Simulation summary

WTiMo2O8 (space group #8); DFT (r2SCAN); average distance from the Mo site to the atoms in its nearest-neighbour shell 2.020 Å
HfZr2PdNi3Sb4 (space group Pm), +0.8% biaxial strain in the (001) plane; r²SCAN-L; D(E) averaged from about 0.4 eV below to about 0.4 eV above E<sub>F</sub> 0.474 states/eV per atom
Ca<sub>2</sub>Pb<sub>3</sub>O<sub>8</sub> (space group C2/m, no. 12); hybrid DFT (HSE06); mean distance d<sub>avg</sub> of the 6 nearest atoms from the Pb site 2.178 Å
AgSi2As3 (space group Cc); PET-OMat-S (machine-learned potential) (remark: without LO-TO splitting); highest Γ-point phonon frequency 387 1/cm